Computed values

[PBEsol] B2O6SnV (R-3, no. 148): DOS near EF (about ±0.2 eV) = 0.511 states/eV per atom, spin polarization ratio near the Fermi energy = 100 %, maximum local spin moment = 0.852 μB
[MVS] BeCdHgSe3 (P3m1, no. 156), (0001)-plane biaxial strain: +0.5%: theoretical Eg^dir = 1.689 eV